When a surface Ta atom (bonded to 5 N, and to Cl of the adsorbate; 0.5 Å below the adsorbate-free surface's top heavy atom; one of 4 alike) beside reacted GeCl4 (split into Cl2Ge (on Ta) and 2 × Cl (on Ta)) on bare, distorted (100) surface of cubic TaN (adsorbate coverage of 0.65 per nm²) is calculated with r²SCAN+rVV10 (remark: the thin slab distorts; the surface is metastable, as it has a lower form; other products may be lower), the length of the shortest tantalum–nitrogen bond is 2.16 Å, the length of the longest tantalum–nitrogen bond is 2.31 Å and the Ta–Cl bond length to the adsorbate is 2.40 Å.